In3AlSb4 in C2/m, C2/m order with 46% unlike pairs
functional: DFT (r2SCAN)
remark: doubtful: it includes the strain energy of another functional's geometry
total energy with respect to the C2/m configuration with 42% unlike-atom pairs: 9.882 meV/atom